Simulation summary

Rb2RhInH6 (Fm-3m) / DD-r2SCANH with spin-orbit coupling / computed Eg 1.59 eV
Mg3AsBr3 (Pm-3m) / DD-RSH-CAM with spin-orbit coupling / computed Eg 2.71 eV
SiAsH (P3m1) / HSE06+D3 / computed Eg 2.42 eV
MgGa2Bi2Se (P63/mmc) / rev-vdW-DF2 / computed Eg 0.00 eV
Tl2SeCl6 (Fm-3m) / G0W0 with spin-orbit coupling / computed Eg 3.79 eV
MgHfF6 (R-3) / HSE / computed Eg 9.92 eV
RbYO2 (P63/mmc) / DD-RSH-CAM with spin-orbit coupling / computed Eg 7.03 eV
Ag3CuS2 (I41/amd) / HSE / computed Eg 0.98 eV; vs expt.: band gap = 1.05 eV (tetragonal, 298 K, direct, approximate value)
NaMg2InS4 (Cmmm) / DD-r2SCANH with spin-orbit coupling / computed Eg 3.63 eV
Mn4Se3S (P-6m2) / HSE / computed Eg 2.02 eV
Na2MgSiO4 (Pc) / DD-r2SCANH / computed Eg 8.18 eV
PbLuCuSe2S (Cmcm) / DD-r2SCANH with spin-orbit coupling / computed Eg 1.83 eV
RbIBr2 (R-3m) / HSE / computed Eg 2.59 eV
MoTeSe (P-6m2) / HSE / computed Eg 0.90 eV
chalcopyrite copper iron diselenide / HSE / computed Eg 1.46 eV
BiCdI2 (R-3m) / HSE / computed Eg 0.54 eV